Task: estimate the r2SCAN result for the (110) Li3CuHgZnSnSiS8 surface (P1, triclinic).
Answer: γ_surf 0.31 J/m^2

Task: estimate the r2SCAN result for the (001) surface of FeCo2Si3 (P212121).
Answer: γ_surf 2.04 J/m^2

Task: estimate the r2SCAN+rVV10 result for the (001) ThNiBN surface (P4/nmm, tetragonal).
Answer: γ_surf 1.34 J/m^2

Task: estimate the PBEsol result for the (0001) Ta9Sn3N4 surface (P-31m, trigonal).
Answer: γ_surf 0.20 J/m^2